DFT results

formula & system & method & remark & number of broken back bonds per cell \\
\hline
rearranged F-bearing amorphous HfO2 surface at an adsorbed HF coverage of 3.3 nm⁻² & 1.20 nm² cell & r²SCAN+rVV10 & a rebuilt layer, which a real surface needn't reach; one patch of a glass that a learned potential made & 9 \\
Ru(0001) slab, initially bare, with N surface coverage of 5.3 atoms per square nanometre & 0.76 nm² cell & r²SCAN+rVV10 & - & 0.0 \\
Al(110) slab, initially bare, with H surface coverage of 26.7 atoms per square nanometre & 0.90 nm² cell & r²SCAN+rVV10 & a rebuilt layer, which a real surface needn't reach & 40 \\
initially bare NiSi(010), in the setting Pnma, whose b is the shortest axis, after adsorbing 10.6 F per nm² & 1.13 nm² cell & r²SCAN+rVV10 & a rebuilt layer, which a real surface needn't reach; the starting surface has a lower form & 12 \\
Cu(110) slab, initially bare, with Br surface coverage of 16.7 atoms per square nanometre & 0.72 nm² cell & r²SCAN+rVV10 & a rebuilt layer, which a real surface needn't reach & 26 \\
hydroxylated rutile SnO2(110), with 4.7 terminal OH and 4.7 bridging OH per nm², after replacing 7.0 OH per nm² by F & 1.29 nm² cell & r²SCAN+rVV10 & sensitive to the slab's thickness & 0.0 \\
Si(111), each top Si atom capped by one H, after adsorption of 1.7 H nm⁻² & 1.15 nm² cell & r²SCAN+rVV10 & a rebuilt layer, which a real surface needn't reach & 1 \\
initially bare InP(110) surface at HF coverage of 4.1 nm⁻² & 1.47 nm² cell & r²SCAN+rVV10 & a rebuilt layer, which a real surface needn't reach & 2 \\
Cl-covered RuAl(110) at a coverage of 16.0 Cl atoms/nm², starting from the clean surface & 1.00 nm² cell & r²SCAN+rVV10 & a rebuilt layer, which a real surface needn't reach; r2SCAN+rVV10's magnetism here may be an artefact & 12 \\
Br-exchanged hydroxylated wurtzite ZnO(0001) (initially 5.6 bridging OH per nm², 0.9 OH per nm² converted to Br) & 1.08 nm² cell & r²SCAN+rVV10 & a rebuilt layer, which a real surface needn't reach; the polar slab has an unscreened field & 2 \\
initially bare bixbyite In2O3(111) surface at an adsorbed HF coverage of 0.6 nm⁻² & 1.78 nm² cell & r²SCAN+rVV10 & - & 0.0 \\
half-monolayer (2×1)-O structure on Mo(110), with O in threefold-coordinated hollows, after adsorbing F at an areal density of 21.5 × 10¹⁴ cm⁻² & 1.12 nm² cell & r²SCAN+rVV10 & a rebuilt layer, which a real surface needn't reach & 28 \\
AlN(0001), with NH2 on three in four of the top Al atoms and NH3 on the rest, after replacing 6.0 NH2 per nm² by Cl & 1.00 nm² cell & r²SCAN+rVV10 & a rebuilt layer, which a real surface needn't reach; the polar slab has an unscreened field & 3 \\
La2O3 (0001) facet (hexagonal phase, hydroxylated with OH, rearranged) with F in place of OH at an areal density of 5.0 nm⁻² & 1.20 nm² cell & r²SCAN+rVV10 & - & 0.0 \\
reconstructed fluorinated β-Ga2O3(010) with terminal and bridging F after adsorption of 2.9 HF/nm² & 1.37 nm² cell & r²SCAN+rVV10 & a rebuilt layer, which a real surface needn't reach & 12 \\
initially bare anatase TiO2(101), after replacing 2.6 O per nm² by 2 F each & 1.16 nm² cell & r²SCAN+rVV10 & - & 0.0 \\